TASK predicts that Li2TeF6 [P312, #149] has an electron effective mass m* of 2.00 m₀.
r2SCAN meta-GGA gives the (010) facet of FeRuLa2Si4 [Amm2, #38] (6.3 Å film) (remark: doubtful) a surface energy γ of 1.57 J m⁻².
HSE06+D3(BJ) gives Sn4GaAl3Te4 [Pm, #6] a V/N of 30.9 Å³ per atom.
SOGGA predicts that the (110) facet of AlAgCoTi [P4mm, #99] (4.0 Å film) (remark: doubtful: it includes the strain energy of another functional's geometry) has a surface energy γ of 1.80 J m⁻².
DFT (PBEsol) predicts that the (100) facet of Sn3In8 [C2/m, #12] (5.1 Å film) has a work function φ of 4.16 eV.
r2SCAN meta-GGA predicts that the (11-20) facet of Cr2Ti2CN3 [R-3m, #166] (4.4 Å film) (remark: doubtful) has a work function φ of 4.07 eV.
r²SCAN+SOC gives the neutral point defect V_Ba in InAg2BaSe4 [I-42m, #121] (32-atom cell) (remark: doubtful: the average over energy may be far from the value at the Fermi level itself, and can even change the other way) a density of states N(E) averaged over approximately EF ± 0.4 eV of 0.361 states/eV per atom.
r2SCAN meta-GGA gives the neutral point defect V_Sc (next to 2 C, 2 N and 2 O) in Sc4CNO2 [I4/mmm, #139] (40-atom cell) an average outward displacement of the defect's nearest neighbors of 0.117 Å and a max. displacement of host atoms of 0.158 Å.
DFT (PBEsol) gives a neutral Zr-on-Pt antisite (next to 6 Al and 3 Zr) in ZrPtAl [P-62c] (36-atom cell) (remark: doubtful: the average over energy may be far from the value at the Fermi level itself, and can even change the other way) a density of states N(E) averaged over approximately EF ± 0.4 eV of 0.549 states/eV per atom.
DFT (PBEsol) predicts that the point defect As_Se (next to 1 La, 3 Na and 2 Y) in YLaNa2Se4 [P2/m, #10] (1 in 16) has a calculated maximum gap around the Fermi energy of 1.300 eV and a calculated electronic gap between occupied and empty levels of 0.000 eV.
r2SCAN meta-GGA predicts that the point defect Cl_Se (site 1 of 3) in W3TaS2Se6 [Pmm2, #25] (1 in 12) has a density of states N(E) averaged over approximately EF ± 0.4 eV of 0.258 states/eV per atom.
r2SCAN meta-GGA predicts that the neutral point defect V_Ir (site 2 of 2) in Ir2TiWO8 [Cmm2, #35] (24-atom cell, from the pure elements) has a formation enthalpy of 0.81 eV.
HSE06 hybrid DFT predicts that the neutral point defect O_i in GaHf2N [P6_3/mmc, #194] (32-atom cell, from the pure elements) (remark: doubtful: it includes the strain energy of another functional's geometry) has a formation enthalpy of -2.70 eV.
HSE06 hybrid DFT predicts that AlInPSb [P2_1/m, #11] (remark: doubtful: it includes the strain energy of another functional's geometry) has an enthalpy of formation of -0.13 eV/atom.
r2SCAN meta-GGA predicts that the neutral point defect Cu_Co (next to 4 Co, 4 Cu and 4 Ni) in CuNiCo [P4mm, #99] (54-atom cell, from the pure elements) has a formation enthalpy of 0.17 eV.
HISS gives the (0001) facet of Ni3Mn [P6_3/mmc, #194] (4.0 Å film) (remark: doubtful: it includes the strain energy of another functional's geometry) a surface energy γ of 1.24 J m⁻².
r2SCAN meta-GGA gives the (001) facet of CuPt2 [I4/mmm, #139] (22.3 Å film) a density of states N(E) averaged over approximately EF ± 0.2 eV of 1.222 states/eV per atom.
HSE06 hybrid DFT predicts that the point defect Ir_Fe (site 1 of 2) in CaTi2O4-type triiron tetraoxide (1 in 18) (remark: not the ground state; doubtful: the cells may differ in a second way, such as a distortion that only some of them made, so their differences needn't come from the stated change) has a net spin magnetization integrated over the cell of 77 Bohr magnetons and a highest spin magnetic moment among all atomic sites of 4.121 Bohr magnetons.
HISS gives the (010) facet of WTi5Ge2Si2 [Cmmm, #65] (6.5 Å film) a calculated band gap of 0.00 eV.
PET-OMat-S (machine-learned potential) gives the (001) surface of Au5Ag6Zn [Immm] (18.1 Å film) a surface energy γ of 0.82 J m⁻².
RS-DDH gives Te substituting for S in RbSnSe2S [P-1] (10% Te) a calculated maximum gap around the Fermi energy of 2.465 eV and a calculated electronic gap between occupied and empty levels of 2.465 eV.
r2SCAN meta-GGA predicts that SiGe5N8 [Pm, #6] has a length of lattice vector a of 7.965 Å, a cell length b of 3.052 Å and a cell length c of 7.980 Å.
MACE-MPA-0 (machine-learned potential) predicts that the (110) facet of CoRhMgSi [F-43m, #216] (4.1 Å film) has a surface energy γ of 1.12 J m⁻².
r²SCAN+rVV10 predicts that Al2ZnY3 [P4/mmm, #123] has a density of states N(E) averaged over approximately EF ± 0.4 eV of 0.515 states/eV per atom.